We ran DFT-HSE06 on a barium–tantalum defect pair (Ba(Hf)–Ta(Hf)) in monoclinic hafnium oxide (P2₁/c) (charge 0, spin 1/2, about C1 symmetry, nucleus: Ba with 8 O at 2.41 to 3.28 Å, part of the defect, 4.42 Å from the atom with the most spin) (remark: this charge is never the stable one; the isotropic part lacks core polarization) and found that its isotropic ¹³⁷Ba hyperfine coupling a is 85.9 MHz and its anisotropic ¹³⁷Ba hyperfine parameter b (A∥ = a + 2b) is 27.8 MHz.